DFT results

CSi7 (space group R3) (+1.6% biaxial strain in the (0001) plane) was studied in GFN1-xTB (tight binding), where its DOS near E<sub>F</sub> (about ±0.2 eV) equals 0.112 states/eV per atom, its elastic strain energy equals 4.255 meV atom⁻¹ and its mean in-plane stress σ<sub>∥</sub> (positive = tensile) equals 2.484 GPa.